DFT results

- Ge (space group P6<sub>3</sub>/mmc), Hf-on-Ge substitutional defect at the (0001)-plane I3 (T2) SF, charge 0, relative to its site in the bulk: PBEsol on rescaled r²SCAN geometries (VASP) (remark: not checked against measurements) site energy ΔE in a hexagonal (ABA) stacking environment, 1.2 Å from the central plane of the planar defect 0.107 eV, E<sub>seg</sub> (cubic stacking, 2.1 Å from the fault midplane) 0.162 eV, site energy ΔE in a hexagonal (ABA) stacking environment, 5.3 Å from the central plane of the planar defect 0.088 eV
- GaAs (space group F-43m), Ga-site Ge at the (111) ISF, charge +1, relative to its site in the bulk on the polar fault's lower-energy side: r²SCAN (VASP) (remark: not checked against measurements; uncertain by about 0.005 eV from the potential step across the fault) site energy at 0.4 Å from the fault center toward the cation face (hexagonal stacking) -0.006 eV, segregation energy E<sub>seg</sub> (negative if favourable) in locally hexagonal stacking, 2.9 Å from the fault centre on the anion-face side 0.002 eV, E<sub>site</sub> at d = 3.7 Å from the fault center (cation-face side, cubic layer) -0.006 eV, E<sub>site</sub> at d = 10.2 Å from the fault center (cation-face side, cubic layer) 0.000 eV
- SiC (space group P6<sub>3</sub>mc), N substituting for C at the (0001) triple Shockley-type stacking fault, (5,3) in Zhdanov notation,, 4H polytype, Zhdanov numbers counted towards the Si face, charge +1, relative to its hexagonal site in the bulk on the polar fault's lower-energy side: r²SCAN (VASP) (remark: not checked against measurements; uncertain by about 0.01 eV from the potential step across the fault) E<sub>site</sub> at d = 0.9 Å from the fault center (cation-face side, cubic layer) 0.238 eV, E<sub>site</sub> (cubic stacking, 1.6 Å from the fault midplane toward the anion face) 0.154 eV, site energy at 3.5 Å from the fault center toward the cation face (hexagonal stacking) 0.189 eV, E<sub>site</sub> (cubic stacking, 4.1 Å from the fault midplane toward the anion face) 0.091 eV, E<sub>site</sub> at d = 13.5 Å from the fault center (cation-face side, cubic layer) 0.307 eV
- GaP (space group F-43m), substitutional C on the Ga sublattice at an anti-phase boundary on (110), after sliding sideways from the ideal structure, charge +1, relative to its site in the bulk: r²SCAN (VASP) (remark: not checked against measurements; the reference site may not be converged) site energy at 0.9 Å from the fault center with 3 P and 1 Ga neighbors -0.863 eV, relative energy of the site adjacent to 4 phosphorus atoms at a distance of 2.9 Å from the middle of the fault 0.196 eV, relative energy of the site adjacent to 4 phosphorus atoms at a distance of 4.9 Å from the middle of the fault -0.138 eV, relative energy of the site adjacent to 4 phosphorus atoms at a distance of 6.8 Å from the middle of the fault 0.142 eV